Benchmark for ZrO2 (P42/nmc)

Lattice thermal conductivity at 300 K: calculated: Boltzmann equation in PET-OMAD (on a structure that the potential relaxed and DFT didn't), by the Boltzmann equation in a learned potential 5.5 W/(m K) | expt.: 2.5 W/(m K) (thermal conductivity, tetragonal, ceramic, 293 K, Y2O3-stabilised (Y-TZP))